* aqueous [Sn(H3SiO4)(OH)(H2O)2] complex, seesaw, singlet, ligand bound by 1 O, protonated at O ×3; ligand, in any protonation state: silicate: ωB97M-V/SMD//B3LYP-D4 with no outer waters Wiberg bond order from Sn to the ligand's O 0.54, Wiberg bond order from Sn to hydroxide 0.57, lowest Wiberg bond order from Sn to water 0.20, highest Wiberg bond order from Sn to water 0.21